First-principles data

formula & symmetry & theory & calculated density [g/cm³] & electronic density of states at the Fermi level N(EF) [per eV per atom] \\
\hline
RbCd2 & Imma, no. 74 & DFT-LDA & 5.72 & 0.56 \\